Task: estimate the r2SCAN result for a single boron impurity atom in C2Tc3 (P-6m2, #187).
Answer: heat of solution of boron on the carbon sublattice -0.96 eV, heat of solution of boron on the carbon sublattice at the solubility limit -0.10 eV and volume change per B atom substituting for C 1.0 Å³